Calculated properties

Task: estimate the hybrid DFT (HSE06) result for Ga7Te10 [R32].
Answer: calculated band gap 1.59 eV

Q: What does DFT (r2SCAN) give for the Mössbauer signal from 189Os nuclei in Ce3Os [Pnma]?
A: The isomer shift against a source of ¹⁸⁹Ir (Os) is -2.59 mm/s.

Q: What does r2SCAN+rVV10 give for CuAlI2Cl2 [C2]?
A: The volume is 30.6 Å³ per atom.

Q: What does DFT (r2SCAN) give for Rh7Ir [Fm-3m]?
A: The elastic constant (C11) is 468 GPa, the elastic constant (C12) is 209 GPa and the elastic constant (C44) is 205 GPa.

Task: estimate the DFT (r2SCAN) result for SrRu2IrGa4 [R-3m].
Answer: electrons per atom (filled shells, Ru 4d) 7.5, band centre from the Fermi level (filled shells, Ru 4d) -1.95 eV, electrons per atom (filled shells, Ir 5d) 8.1, band centre from the Fermi level (filled shells, Ir 5d) -3.09 eV, electrons per atom (filled shells, Ga 4s) 1.1 and band centre from the Fermi level (filled shells, Ga 4s) -6.84 eV

Task: estimate the DFT (r2SCAN) result for Pd2V2O7 [C2/c].
Answer: density 4.05 g/cm³

Task: estimate the r2SCAN with spin–orbit coupling result for CsK2Au3 [P4/mmm].
Answer: r2SCAN gap with the coupling 0.21 eV

Task: estimate the DFT (r2SCAN) result for the Mössbauer signal from 121Sb nuclei in Sr2ZnSbO6 [I4/m].
Answer: isomer shift against InSb (Sb) 8.16 mm/s, quadrupole coupling (Sb) -0.18 mm/s, field gradient Vzz (Sb) 0.41 ×10²¹ V/m² and field gradient's asymmetry (Sb) 0.00

Q: What does DFT (r2SCAN) give for LaIn(AsO4)2 [I-4]?
A: The electrons per atom (filled shells, In 5p) is 0.7, the band centre from the valence band top (filled shells, In 5p) is -3.80 eV, the electrons per atom (filled shells, As 4s) is 0.6, the band centre from the valence band top (filled shells, As 4s) is -8.25 eV, the electrons per atom (filled shells, As 4p) is 1.2 and the band centre from the valence band top (filled shells, As 4p) is -4.63 eV.

Q: What does DFT (r2SCAN) give for Ti4GeSb7 [Pm]?
A: The mean Bader basin volume (Ti) is 11.6 Å³, the mean Bader basin volume (Ge) is 20.3 Å³ and the mean Bader basin volume (Sb) is 26.8 Å³.

Task: estimate the DFT (r2SCAN) result for Pt2ZnIn2 [Immm].
Answer: resistivity times mean free path along worst axis 20.1 ×10⁻¹⁶ Ω m²

Task: estimate the DFT (r2SCAN) result for Ti2NbMn3 [P4/mmm].
Answer: log moment slope with log volume 2.54 and hydrostatic bulk modulus 138 GPa